Task: estimate the r²SCAN result for YHfRu2 [P4/mmm].
Answer: mean Bader charge (Y) 1.51 e, mean Bader charge (Hf) 1.56 e and mean Bader charge (Ru) -1.53 e

Q: What does r²SCAN give for Nb8TaTi2 [C2/m, no. 12]?
A: The unscreened plasma energy of free electrons is 4.58 eV, the least unscreened plasma energy over polarisations is 4.48 eV, the lowest plasmon is 10.87 eV, the plasmonic quality −ε1/ε2 at 633 nm is 0.39, the sunlight absorbed by an opaque piece is 31 % and the daylight through a 10 nm film is 26 %.

Q: What does r2SCAN + SOC give for YInTe3 [Ama2]?
A: The valence spin splitting is 4 meV, the valence spin splitting coefficient α is 0.18 eV Å, the conduction spin splitting is 16 meV and the conduction spin splitting coefficient α is 0.53 eV Å.

Q: What does HSE06 give for FeAu3O6 [C2/m]?
A: The calculated band gap is 2.33 eV.

Q: What does r2SCAN+U give for CaVC2O6 [R-3, no. 148]?
A: The electron effective mass is 2.50 electron masses.

Task: estimate the r2SCAN+rVV10 result for KPdPS4 [I4/mcm].
Answer: electron density of states mass 1.3 m_e, effective density of conduction states at 300 K 3.9e+19 per cm³, distance to the next conduction band 0.51 eV, hole mass 2.1 m_e, hole density of states mass 2.1 m_e and effective density of valence states at 300 K 7.9e+19 per cm³

Q: What does r²SCAN give for CoMnTa [Imma, no. 74]?
A: The unscreened plasma energy of free electrons is 3.00 eV, the least unscreened plasma energy over polarisations is 2.83 eV, the lowest plasmon is 20.25 eV, the sunlight absorbed by an opaque piece is 39 %, the daylight through a 10 nm film is 14 % and the width of hyperbolic range is 0.00 eV.

Task: estimate the HSE06 result for AlReGe [I4mm, no. 107].
Answer: calculated band gap 0.59 eV

Q: What does r²SCAN give for SnGa2La2 [P4/mbm, no. 127]?
A: The permittivity at 633 nm (ε1) is -2.4 and the permittivity at 633 nm (ε2) is 27.

Q: What does r2SCAN+rVV10 give for TlSbTeSe [R3m, no. 160]?
A: The energy above hull is 5 meV/atom, the cohesive energy is 2.90 eV/atom, the density is 7.17 g/cm³ and the formation energy with spin-orbit coupling is -0.275 eV/atom.

Task: estimate the r²SCAN result for TiSc3Sb4 [Cmmm, no. 65].
Answer: states at Fermi level with spin-orbit coupling 0.27 per eV per atom

Task: estimate the r2SCAN+U result for VCaF6 [C2/m, no. 12].
Answer: electron density of states mass 11 m_e, effective density of conduction states at 300 K 9.4e+20 per cm³, distance to the next conduction band of its spin 0.00 eV, distance to the conduction bottom of the other spin 0.72 eV, hole mass 26 m_e and hole density of states mass 19 m_e

Q: What does r²SCAN give for BaSi [Cmcm]?
A: The mean Bader charge (Ba) is 1.11 e and the mean Bader charge (Si) is -1.11 e.

Task: estimate the r2SCAN+U result for gamagarite (Ba2FeV2O9H).
Answer: gap slope with pressure 4.1 meV/GPa, calculated gap slope with log volume -0.33 eV, log moment slope with log volume 0.07 and hydrostatic bulk modulus 80.9 GPa

Task: estimate the HSE06 result for KPdIrO6 [P312].
Answer: calculated band gap 0.71 eV

Task: estimate the r²SCAN result for BaCm(PO4)2 [C2/c, no. 15].
Answer: states at the Fermi level 0.44 per eV per atom

Q: What does r²SCAN give for GaCo2Y [R-3m, no. 166]?
A: The permittivity at 633 nm (ε1) is -4.6 and the permittivity at 633 nm (ε2) is 20.

Q: What does r2SCAN+rVV10 give for Tl5FrI6 [C2/m, no. 12]?
A: The formation energy is -0.85 eV per atom.

Task: estimate the HSE06 result for TiFeLaCaO6 [Pc, no. 7].
Answer: sizes of the largest moments within atomic spheres (Fe) 4.03 μB

Q: What does r2SCAN + SOC give for Ag2TeS [P21]?
A: The valence spin splitting is 120 meV, the conduction spin splitting is 25 meV and the conduction spin splitting coefficient α is 0.59 eV Å.

Q: What does r²SCAN give for Zr3NiPd2Zn3 [P-62m]?
A: The quadrupole coupling size (Ni) is 1.57 MHz, the highest NQR line (Ni) is 0.786 MHz, the field gradient Vzz (Pd) is 11.7 ×10²¹ V/m², the field gradient's asymmetry (Pd) is 0.00, the quadrupole coupling size (Pd) is 186 MHz and the highest NQR line (Pd) is 55.9 MHz.

Task: estimate the r²SCAN result for Zn2Ca3Ba [P4mm, no. 99].
Answer: states at the Fermi level per eV per atom of its element (Ba 5d) 1.10, states at the Fermi level per eV per atom of its element (Ca 3d) 0.60 and states at the Fermi level per eV per atom of its element (Zn 3d) 0.005

Q: What does r2SCAN+rVV10 give for MnSe2O8 [C2/m, no. 12]?
A: The electrons per atom (filled shells, Mn 3d) is 4.8, the band centre from the valence band top (filled shells, Mn 3d) is -3.00 eV, the electrons per atom (filled shells, Se 4p) is 1.5, the band centre from the valence band top (filled shells, Se 4p) is -5.23 eV, the electrons per atom (filled shells, O 2p) is 4.7 and the band centre from the valence band top (filled shells, O 2p) is -2.29 eV.

Q: What does r²SCAN give for RuSc3 [Cmcm, no. 63]?
A: The mean Bader charge (Sc) is 1.06 e and the mean Bader charge (Ru) is -3.19 e.

Task: estimate the HSE06 result for Na2Rb2P2Se6 [C2/m, no. 12].
Answer: calculated band gap 2.98 eV

Task: estimate the r2SCAN+U+rVV10 result for NH4FeBr3 [P1, no. 1].
Answer: bulk modulus 18 GPa

Task: estimate the r²SCAN result for UCo4Sn [F-43m].
Answer: magnetic moment 0.66 μB per atom

Q: What does r2SCAN+U give for NbMnMg30O32 [P4/mmm, no. 123]?
A: The magnetisation is 0.038 T.

Q: What does r2SCAN+rVV10 give for AlPSe4 [I222, no. 23]?
A: The energy above hull is 18 meV/atom, the cohesive energy is 3.47 eV/atom and the density is 3.70 g/cm³.

Task: estimate the r²SCAN result for Sc5Y [Cm, no. 8].
Answer: shear modulus 34.1 GPa, Young's modulus 84.2 GPa, Poisson ratio 0.24, density 3.29 g/cm³, hydrostatic bulk modulus 53.1 GPa and universal anisotropy index 0.15

Task: estimate the r2SCAN+U shifted to the HSE06 gap result for Ta2CeCsO7 [P4/mmm, no. 123].
Answer: refractive index at long wavelengths 1.94, electronic permittivity 3.77, refractive index at 589 nm 1.98, birefringence at long wavelengths 0.055, birefringence at 589 nm 0.057 and Abbe number 35

Q: What does r2SCAN+rVV10 give for EuLiSb [Pnma, no. 62]?
A: The mean Bader charge (Li) is 0.85 e, the mean Bader charge (Eu) is 1.26 e and the mean Bader charge (Sb) is -2.11 e.